Calculated properties

| Formula | Symmetry | System | Method | Result |
|---|---|---|---|---|
| MnFeO3 | Ibca | - | r2SCAN+U | calculated band gap 1.3 eV |
| MnFeSc2O6 | P31m | - | r²SCAN | largest atomic moment 3.69 μB; magnetisation 0.00 T; lead of parallel spins over the best other order -147 meV per magnetic atom |
| NiCu6Sn | Pmmn | - | r²SCAN | net moment 0.0 μB/atom |
| CrNb₆O₄ | P4/mmm | (001) face | GGA-PBEsol | surface energy 1.4 J/m2 |
| CaCuMgVSe₄ | P-1 | - | r²SCAN | energy of formation -1.2 eV/atom |
| KLi₄Ba₃H₁₁ | P2₁2₁2₁ | (010) face | r²SCAN | surface energy 0.5 J/m2 |
| InMoO₄(O₂) | Imm2 | - | r2SCAN+rVV10 | density 4.55 g/cm³; energy above competing phases 151 meV/atom; cohesive energy 4.72 eV/atom |
| Nb₂VSe₈S | P2₁/m | - | r2SCAN+rVV10 | largest atomic moment 1.03 μB; magnetisation 0.00 T; size of the spin polarisation at Fermi level 0.00 %; lead of parallel spins over the best other order -13 meV per magnetic atom |